AlOF in amorphous form, reaction Al* + 3 F* + 3 SiH4(g) → Al vacancy + AlH3(g) + 3 SiH3F(g) at a top Al atom (originally bonded to 4 F and 2 O), in a rebuilt form of the surface, 1.39 nm² cell / ωB97M-V//r²SCAN+rVV10 (remark: r2SCAN+rVV10 missed its lab check on which materials etch; one site of one small amorphous model) / overall energy of reaction per atom etched 7.14 eV
HfF4 in amorphous form, reaction Hf* + 4 F* + SiI4(g) → Hf vacancy + HfF3I(g) + SiFI3(g) at a top Hf atom (originally bonded to 6 F), 1.39 nm² cell / RPBE//r²SCAN+rVV10 (remark: r2SCAN+rVV10 missed its lab check on which materials etch; one site of one small amorphous model) / overall energy of reaction per atom etched 0.58 eV
β-Ga2O3(010) slab with a fluorinated surface holding 11.6 F per nm², reaction Ga* + 3 F* + SiBr4(g) → Ga vacancy + GaF2Br(g) + SiFBr3(g) at a top Ga atom (originally bonded to 3 F and 2 O), 1.37 nm² cell / HSE06-D3(BJ)//r²SCAN+rVV10 (remark: r2SCAN+rVV10 missed its lab check on which materials etch; the surface is metastable, as it has a lower form) / overall energy of reaction per atom etched 3.31 eV
periodic bulk crystal of NiCl2 (R-3m), etch reaction NiCl2(s) + 2 CH3CN(g) → NiCl2(CH3CN)2(g) / HSE06-D3(BJ)//r²SCAN+rVV10 (remark: only r2SCAN+rVV10 has a lab check's verdict; another spin state is close in energy) / overall energy of reaction per atom etched 0.92 eV
Cl-terminated m-HfO2(-111) (9.2 Cl nm⁻²), reaction Hf* + 4 Cl* + 3 CH3OH(g) → Hf vacancy + HfCl(OCH3)3(g) + 3 HCl(g) at a top Hf atom (originally bonded to 4 O and 3 Cl), 1.31 nm² cell / ωB97M-V//r²SCAN+rVV10 (remark: r2SCAN+rVV10 missed its lab check on which materials etch; includes the strain of a crowded layer; may include a rearrangement of the surface) / overall energy of reaction per atom etched 2.31 eV
amorphous ZrF4, reaction Zr* + 4 F* + 2 SiCl4(g) → Zr vacancy + ZrF2Cl2(g) + 2 SiFCl3(g) at a top Zr atom (originally bonded to 6 F), 1.39 nm² cell / HSE06-D3(BJ)//r²SCAN+rVV10 (remark: r2SCAN+rVV10 missed its lab check on which materials etch; one site of one small amorphous model) / overall energy of reaction per atom etched 2.16 eV
adatom on Cu(111), reaction Cu* + 2 H(Me2amd)(g) → Cu(Me2amd)2(g) + H2(g) (Me2amd = N,N'-dimethylacetamidinate) at the added Cu atom (originally bonded to 3 Cu), 1.37 nm² cell / rev-vdW-DF2//r²SCAN+rVV10 (remark: not checked against measurements) / overall energy of reaction per atom etched 1.31 eV
fluorinated bixbyite In2O3(111), with 3.4 F per nm², reaction In* + 3 F* + 3 CH3OH(g) → In vacancy + In(OCH3)3(g) + 3 HF(g) at a top In atom (originally bonded to 3 O and 3 F), 1.78 nm² cell / ωB97M-V//r²SCAN+rVV10 (remark: r2SCAN+rVV10 missed its lab check on which materials etch) / overall energy of reaction per atom etched 7.76 eV
periodic bulk crystal of InF3 (R-3c), etch reaction InF3(s) + PMe3(g) → InF3(PMe3)(g) / rev-vdW-DF2//r²SCAN+rVV10 (remark: only r2SCAN+rVV10 has a lab check's verdict) / overall energy of reaction per atom etched 1.37 eV
periodic bulk crystal of LiF (Fm-3m), etch reaction LiF(s) + HNMe2(g) → Li(NMe2)(g) + HF(g) / HSE06-D3(BJ)//r²SCAN+rVV10 (remark: only r2SCAN+rVV10 has a lab check's verdict) / overall energy of reaction per atom etched 4.79 eV
bulk CaF2 (Fm-3m), etch reaction CaF2(s) + NH3(g) → CaF2(NH3)(g) / HSE06-D3(BJ)//r²SCAN+rVV10 (remark: only r2SCAN+rVV10 has a lab check's verdict) / overall energy of reaction per atom etched 3.61 eV
AgCl(100), reaction Ag* + Cl* + Hacac(g) → Ag vacancy + Ag(acac)(g) + HCl(g) at a top Ag atom (originally bonded to 4 Cl), 1.81 nm² cell / ωB97M-V//r²SCAN+rVV10 (remark: r2SCAN+rVV10 missed its lab check on which materials etch; the whole slab distorted, so it may not be the real surface) / overall energy of reaction per atom etched 3.79 eV